Simulation summary

Q: What does transition-state theory with Eckart tunneling on PBE0-D3(BJ)//ωB97X-D3(BJ) give for the gas-phase protolysis WO(OH)2Cl2 + H2O → WO(OH)3Cl + HCl (remark: the same calculation in ωB97M-V missed its lab check on rates)?
A: The log10 of the rate constant in cm³ molecule⁻¹ s⁻¹ (100 °C, high-pressure limit) is -14.4, the log10 of the rate constant in cm³ molecule⁻¹ s⁻¹ (200 °C, high-pressure limit) is -14.3, the log10 of the rate constant in cm³ molecule⁻¹ s⁻¹ (300 °C, high-pressure limit) is -14.2 and the log10 of the rate constant in cm³ molecule⁻¹ s⁻¹ (400 °C, high-pressure limit) is -14.0.

Q: What does transition-state theory with Eckart tunneling on PW6B95-D3(BJ)//ωB97X-D3(BJ) give for the gas-phase oxidative addition Mo(EtCp)2 + SiH4 → MoH(EtCp)2(SiH3) (remark: the same calculation in ωB97M-V missed its lab check on rates; spin-contaminated; needs a change of spin, so may be far slower; another path, which needs no crossing of spins, may set the rate; may be far slower at low pressure)?
A: The log10 of the rate constant in cm³ molecule⁻¹ s⁻¹ (100 °C, singlet path, high-pressure limit) is -17.9, the log10 of the rate constant in cm³ molecule⁻¹ s⁻¹ (200 °C, singlet path, high-pressure limit) is -16.9, the log10 of the rate constant in cm³ molecule⁻¹ s⁻¹ (300 °C, singlet path, high-pressure limit) is -16.3 and the log10 of the rate constant in cm³ molecule⁻¹ s⁻¹ (400 °C, singlet path, high-pressure limit) is -15.8.

Task: estimate the transition-state theory with Eckart tunneling on r²SCAN-D4//ωB97X-D3(BJ) result for the gas-phase protolysis MoHCp(CO)3 + HCl → MoHCl(CO)3 + CpH (remark: the same calculation in ωB97M-V missed its lab check on rates).
Answer: log10 of the rate constant in cm³ molecule⁻¹ s⁻¹ (100 °C, high-pressure limit) -31.1, log10 of the rate constant in cm³ molecule⁻¹ s⁻¹ (200 °C, high-pressure limit) -27.2, log10 of the rate constant in cm³ molecule⁻¹ s⁻¹ (300 °C, high-pressure limit) -24.7 and log10 of the rate constant in cm³ molecule⁻¹ s⁻¹ (400 °C, high-pressure limit) -22.9

Task: estimate the transition-state theory with Eckart tunneling on r²SCAN-D4//ωB97X-D3(BJ) result for the gas-phase reaction Al(CH3)ClI + HI → AlClI2 + CH4 (remark: the same calculation in ωB97M-V missed its lab check on rates).
Answer: log10 of the rate constant in cm³ molecule⁻¹ s⁻¹ (100 °C, high-pressure limit) -15.0, log10 of the rate constant in cm³ molecule⁻¹ s⁻¹ (200 °C, high-pressure limit) -14.8, log10 of the rate constant in cm³ molecule⁻¹ s⁻¹ (300 °C, high-pressure limit) -14.6 and log10 of the rate constant in cm³ molecule⁻¹ s⁻¹ (400 °C, high-pressure limit) -14.5

Q: What does transition-state theory with Eckart tunneling on CCSD(T)//ωB97X-D3(BJ) give for the gas-phase conversion of GeH4 to GeH3SiHCl2 via silylation by SiH2Cl2 with release of H2 (remark: not checked against measurements; its basis overbinds saddles with such heavy atoms, so the barrier is probably too low)?
A: The log10 of the rate constant in cm³ molecule⁻¹ s⁻¹ (100 °C, high-pressure limit) is -50.7, the log10 of the rate constant in cm³ molecule⁻¹ s⁻¹ (200 °C, high-pressure limit) is -42.8, the log10 of the rate constant in cm³ molecule⁻¹ s⁻¹ (300 °C, high-pressure limit) is -37.5 and the log10 of the rate constant in cm³ molecule⁻¹ s⁻¹ (400 °C, high-pressure limit) is -33.8.

Q: What does transition-state theory with Eckart tunneling on PBE0-D3(BJ)//ωB97X-D3(BJ) give for the gas-phase reaction SiH2I2 + CH3SH → SiH2ISCH3 + HI (remark: the same calculation in ωB97M-V missed its lab check on rates; part of the path wasn't followed, so the barrier may be higher)?
A: The log10 of the rate constant in cm³ molecule⁻¹ s⁻¹ (100 °C, high-pressure limit) is -21.8, the log10 of the rate constant in cm³ molecule⁻¹ s⁻¹ (200 °C, high-pressure limit) is -20.3, the log10 of the rate constant in cm³ molecule⁻¹ s⁻¹ (300 °C, high-pressure limit) is -19.2 and the log10 of the rate constant in cm³ molecule⁻¹ s⁻¹ (400 °C, high-pressure limit) is -18.4.

Q: What does transition-state theory with Eckart tunneling on ωB97M-V//ωB97X-D3(BJ) give for the gas-phase reaction TaCl4I + HI → TaCl3I2 + HCl (remark: this method missed its lab check on rates)?
A: The log10 of the rate constant in cm³ molecule⁻¹ s⁻¹ (100 °C, high-pressure limit) is -18.9, the log10 of the rate constant in cm³ molecule⁻¹ s⁻¹ (200 °C, high-pressure limit) is -17.8, the log10 of the rate constant in cm³ molecule⁻¹ s⁻¹ (300 °C, high-pressure limit) is -17.0 and the log10 of the rate constant in cm³ molecule⁻¹ s⁻¹ (400 °C, high-pressure limit) is -16.5.

Task: estimate the transition-state theory with Eckart tunneling on ωB97M-V//ωB97X-D3(BJ) result for the gas-phase addition of SiH2Cl2 onto Ta((CH3)3CN)(N(CH3)2)3, yielding the adduct Ta(SiH2ClNC(CH3)3)(N(CH3)2)3Cl (remark: not checked against measurements; overstated, as the saddle lies below the reactants; may be far slower at low pressure).
Answer: log10 of the rate constant in cm³ molecule⁻¹ s⁻¹ (100 °C, high-pressure limit) -16.7, log10 of the rate constant in cm³ molecule⁻¹ s⁻¹ (200 °C, high-pressure limit) -16.7, log10 of the rate constant in cm³ molecule⁻¹ s⁻¹ (300 °C, high-pressure limit) -16.6 and log10 of the rate constant in cm³ molecule⁻¹ s⁻¹ (400 °C, high-pressure limit) -16.5

Q: What does transition-state theory with Eckart tunneling on r²SCAN-D4//ωB97X-D3(BJ) give for the gas-phase reaction MoO2Br2 + Si(NH2)(OSiH3)3 → MoO(OSi(OSiH3)3)(NH2)Br2 (second reactant: a molecular model of an amino group on oxide; surface modeled: silicon oxynitride) (remark: not checked against measurements; another of the model's groups binds in the highest saddle, which may lie too low)?
A: The log10 of the rate constant in cm³ molecule⁻¹ s⁻¹ (100 °C, high-pressure limit) is -20.9, the log10 of the rate constant in cm³ molecule⁻¹ s⁻¹ (200 °C, high-pressure limit) is -20.4, the log10 of the rate constant in cm³ molecule⁻¹ s⁻¹ (300 °C, high-pressure limit) is -20.1 and the log10 of the rate constant in cm³ molecule⁻¹ s⁻¹ (400 °C, high-pressure limit) is -19.8.

Task: estimate the transition-state theory with Eckart tunneling on ωB97M-V//ωB97X-D3(BJ) result for the gas-phase reaction In(CH3O)2(CH3) + CH3OH → In(CH3O)3 + CH4 (remark: this method missed its lab check on rates).
Answer: log10 of the rate constant in cm³ molecule⁻¹ s⁻¹ (100 °C, high-pressure limit) -24.4, log10 of the rate constant in cm³ molecule⁻¹ s⁻¹ (200 °C, high-pressure limit) -22.5, log10 of the rate constant in cm³ molecule⁻¹ s⁻¹ (300 °C, high-pressure limit) -21.1 and log10 of the rate constant in cm³ molecule⁻¹ s⁻¹ (400 °C, high-pressure limit) -20.1

Q: What does transition-state theory with Eckart tunneling on PW6B95-D3(BJ)//ωB97X-D3(BJ) give for the gas-phase oxidative addition Ir(hfac)(CO)2 + HCl -> IrH(hfac)Cl(CO)2 (hfac = hexafluoroacetylacetonate) (hfac: hexafluoroacetylacetonate) (remark: the same calculation in ωB97M-V missed its lab check on rates; may be far slower at low pressure)?
A: The log10 of the rate constant in cm³ molecule⁻¹ s⁻¹ (100 °C, high-pressure limit) is -25.1, the log10 of the rate constant in cm³ molecule⁻¹ s⁻¹ (200 °C, high-pressure limit) is -22.6, the log10 of the rate constant in cm³ molecule⁻¹ s⁻¹ (300 °C, high-pressure limit) is -20.9 and the log10 of the rate constant in cm³ molecule⁻¹ s⁻¹ (400 °C, high-pressure limit) is -19.7.

Task: estimate the transition-state theory with Eckart tunneling on ωB97M-V//ωB97X-D3(BJ) result for gas-phase ligand exchange between Nb(C2H5)F4 and Zn(C2H5)2 to form Nb(C2H5)2F3 and Zn(C2H5)F (remark: not checked against measurements; overstated, as the saddle lies below the reactants).
Answer: log10 of the rate constant in cm³ molecule⁻¹ s⁻¹ (100 °C, high-pressure limit) -16.6, log10 of the rate constant in cm³ molecule⁻¹ s⁻¹ (200 °C, high-pressure limit) -15.4, log10 of the rate constant in cm³ molecule⁻¹ s⁻¹ (300 °C, high-pressure limit) -15.3 and log10 of the rate constant in cm³ molecule⁻¹ s⁻¹ (400 °C, high-pressure limit) -15.3

Q: What does transition-state theory with Eckart tunneling on CCSD(T)//ωB97X-D3(BJ) give for gas-phase ligand exchange between AlH(CH3)2 and SnCl4 to form AlH(CH3)Cl and Sn(CH3)Cl3 (remark: not checked against measurements; overstated, as the saddle lies below the reactants; its basis overbinds saddles with such heavy atoms, so the barrier is probably too low)?
A: The log10 of the rate constant in cm³ molecule⁻¹ s⁻¹ (100 °C, high-pressure limit) is -15.4, the log10 of the rate constant in cm³ molecule⁻¹ s⁻¹ (200 °C, high-pressure limit) is -15.3, the log10 of the rate constant in cm³ molecule⁻¹ s⁻¹ (300 °C, high-pressure limit) is -15.2 and the log10 of the rate constant in cm³ molecule⁻¹ s⁻¹ (400 °C, high-pressure limit) is -15.0.

Task: estimate the transition-state theory with Eckart tunneling on PBE0-D3(BJ)//ωB97X-D3(BJ) result for the gas-phase abstraction Rh(C2H4)2(acac) + F → Rh(CH3C(O)CHC(CH2)O)(C2H4)2 + HF (acac: acetylacetonate) (remark: not checked against measurements; in ωB97M-V at 300 °C it's limited by collisions, so only an upper bound; overstated, as the saddle lies below the reactants).
Answer: log10 of the rate constant in cm³ molecule⁻¹ s⁻¹ (100 °C, high-pressure limit) -9.3, log10 of the rate constant in cm³ molecule⁻¹ s⁻¹ (200 °C, high-pressure limit) -9.2, log10 of the rate constant in cm³ molecule⁻¹ s⁻¹ (300 °C, high-pressure limit) -9.2 and log10 of the rate constant in cm³ molecule⁻¹ s⁻¹ (400 °C, high-pressure limit) -9.2

Q: What does transition-state theory with Eckart tunneling on CCSD(T)//ωB97X-D3(BJ) give for the gas-phase reaction between ZrCl4 and GeH3 yielding ZrCl3 and GeH3Cl by abstraction (remark: not checked against measurements; its basis overbinds saddles with such heavy atoms, so the barrier is probably too low)?
A: The log10 of the rate constant in cm³ molecule⁻¹ s⁻¹ (100 °C, high-pressure limit) is -20.8, the log10 of the rate constant in cm³ molecule⁻¹ s⁻¹ (200 °C, high-pressure limit) is -19.2, the log10 of the rate constant in cm³ molecule⁻¹ s⁻¹ (300 °C, high-pressure limit) is -18.1 and the log10 of the rate constant in cm³ molecule⁻¹ s⁻¹ (400 °C, high-pressure limit) is -17.3.

Q: What does transition-state theory with Eckart tunneling on PW6B95-D3(BJ)//ωB97X-D3(BJ) give for the gas-phase ligand exchange Mo((CH3)3CN)2Cl2 + Si2H6 → MoH((CH3)3CN)2Cl + SiH3SiH2Cl (remark: not checked against measurements)?
A: The log10 of the rate constant in cm³ molecule⁻¹ s⁻¹ (100 °C, high-pressure limit) is -26.0, the log10 of the rate constant in cm³ molecule⁻¹ s⁻¹ (200 °C, high-pressure limit) is -23.7, the log10 of the rate constant in cm³ molecule⁻¹ s⁻¹ (300 °C, high-pressure limit) is -22.2 and the log10 of the rate constant in cm³ molecule⁻¹ s⁻¹ (400 °C, high-pressure limit) is -21.2.

Q: What does transition-state theory with Eckart tunneling on ωB97M-V//ωB97X-D3(BJ) give for the gas-phase protolysis Ir(CH2CHCHCH2)Cp + HI → Ir(CH2CHCHCH2)I + CpH (remark: this method missed its lab check on rates)?
A: The log10 of the rate constant in cm³ molecule⁻¹ s⁻¹ (100 °C, high-pressure limit) is -28.2, the log10 of the rate constant in cm³ molecule⁻¹ s⁻¹ (200 °C, high-pressure limit) is -25.1, the log10 of the rate constant in cm³ molecule⁻¹ s⁻¹ (300 °C, high-pressure limit) is -23.0 and the log10 of the rate constant in cm³ molecule⁻¹ s⁻¹ (400 °C, high-pressure limit) is -21.6.

Task: estimate the transition-state theory with Eckart tunneling on r²SCAN-D4//ωB97X-D3(BJ) result for the reaction NiCl2 + CH3C(O)OH → Ni(CH3C(O)O)Cl + HCl in the gas phase (remark: the same calculation in ωB97M-V missed its lab check on rates; overstated, as the saddle lies below the reactants).
Answer: log10 of the rate constant in cm³ molecule⁻¹ s⁻¹ (100 °C, high-pressure limit) -9.6, log10 of the rate constant in cm³ molecule⁻¹ s⁻¹ (200 °C, high-pressure limit) -9.7, log10 of the rate constant in cm³ molecule⁻¹ s⁻¹ (300 °C, high-pressure limit) -9.9 and log10 of the rate constant in cm³ molecule⁻¹ s⁻¹ (400 °C, high-pressure limit) -10.2

Task: estimate the transition-state theory with Eckart tunneling on PW6B95-D3(BJ)//ωB97X-D3(BJ) result for the gas-phase protolysis NiCl2 + HBr → NiBrCl + HCl (remark: the same calculation in ωB97M-V missed its lab check on rates; overstated, as the saddle lies below the reactants).
Answer: log10 of the rate constant in cm³ molecule⁻¹ s⁻¹ (100 °C, high-pressure limit) -9.5, log10 of the rate constant in cm³ molecule⁻¹ s⁻¹ (200 °C, high-pressure limit) -9.6, log10 of the rate constant in cm³ molecule⁻¹ s⁻¹ (300 °C, high-pressure limit) -9.8 and log10 of the rate constant in cm³ molecule⁻¹ s⁻¹ (400 °C, high-pressure limit) -9.9

Q: What does transition-state theory with Eckart tunneling on PW6B95-D3(BJ)//ωB97X-D3(BJ) give for the gas-phase ligand metathesis V(N(CH3)2)4 + AlH3 → VH(N(CH3)2)3 + AlH2(N(CH3)2) (remark: not checked against measurements; overstated, as the saddle lies below the reactants; the pair may be trapped as a complex)?
A: The log10 of the rate constant in cm³ molecule⁻¹ s⁻¹ (100 °C, high-pressure limit) is -10.5, the log10 of the rate constant in cm³ molecule⁻¹ s⁻¹ (200 °C, high-pressure limit) is -10.9, the log10 of the rate constant in cm³ molecule⁻¹ s⁻¹ (300 °C, high-pressure limit) is -11.2 and the log10 of the rate constant in cm³ molecule⁻¹ s⁻¹ (400 °C, high-pressure limit) is -11.3.

Q: What does transition-state theory with Eckart tunneling on PBE0-D3(BJ)//ωB97X-D3(BJ) give for gas-phase ligand exchange between RuOF4 and SiH(CH3)3 to form RuH(O)F3 and SiF(CH3)3 (remark: not checked against measurements; a lower saddle may exist)?
A: The log10 of the rate constant in cm³ molecule⁻¹ s⁻¹ (100 °C, high-pressure limit) is -17.8, the log10 of the rate constant in cm³ molecule⁻¹ s⁻¹ (200 °C, high-pressure limit) is -17.1, the log10 of the rate constant in cm³ molecule⁻¹ s⁻¹ (300 °C, high-pressure limit) is -16.7 and the log10 of the rate constant in cm³ molecule⁻¹ s⁻¹ (400 °C, high-pressure limit) is -16.3.

Task: estimate the transition-state theory with Eckart tunneling on ωB97M-V//ωB97X-D3(BJ) (ωB97X-V for some structures) result for gas-phase ligand exchange between WH2(O)F2 and SiH4 to form WH3(O)F and SiH3F (remark: not checked against measurements).
Answer: log10 of the rate constant in cm³ molecule⁻¹ s⁻¹ (100 °C, high-pressure limit) -19.5, log10 of the rate constant in cm³ molecule⁻¹ s⁻¹ (200 °C, high-pressure limit) -18.2, log10 of the rate constant in cm³ molecule⁻¹ s⁻¹ (300 °C, high-pressure limit) -17.3 and log10 of the rate constant in cm³ molecule⁻¹ s⁻¹ (400 °C, high-pressure limit) -16.7

Task: estimate the transition-state theory with Eckart tunneling on PBE0-D3(BJ)//ωB97X-D3(BJ) result for the gas-phase ligand exchange Zr(N(CH3)2)4 + Si2H6 → ZrH(N(CH3)2)3 + CH3N(CH3)SiH2SiH3 (remark: not checked against measurements).
Answer: log10 of the rate constant in cm³ molecule⁻¹ s⁻¹ (100 °C, high-pressure limit) -18.3, log10 of the rate constant in cm³ molecule⁻¹ s⁻¹ (200 °C, high-pressure limit) -17.7, log10 of the rate constant in cm³ molecule⁻¹ s⁻¹ (300 °C, high-pressure limit) -17.4 and log10 of the rate constant in cm³ molecule⁻¹ s⁻¹ (400 °C, high-pressure limit) -17.0

Q: What does transition-state theory with Eckart tunneling on CCSD(T)//ωB97X-D3(BJ) give for the gas-phase reaction Ta(CH3O)Cl4 + CH3OH → Ta(CH3O)2Cl3 + HCl (remark: the same calculation in ωB97M-V missed its lab check on rates; overstated, as the saddle lies below the reactants; its basis overbinds saddles with such heavy atoms, so the barrier is probably too low)?
A: The log10 of the rate constant in cm³ molecule⁻¹ s⁻¹ (100 °C, high-pressure limit) is -12.9, the log10 of the rate constant in cm³ molecule⁻¹ s⁻¹ (200 °C, high-pressure limit) is -13.3, the log10 of the rate constant in cm³ molecule⁻¹ s⁻¹ (300 °C, high-pressure limit) is -13.5 and the log10 of the rate constant in cm³ molecule⁻¹ s⁻¹ (400 °C, high-pressure limit) is -13.6.